{"compound": "Ir₅Fe₂Zr", "space_group": "I4/mmm, no. 139", "method": "PBE", "net magnetic moment μ [μB per atom]": 0.00}
{"compound": "defect chalcopyrite mercury gallium sulfide", "method": "PBE", "net magnetic moment μ [μB per atom]": 0.00}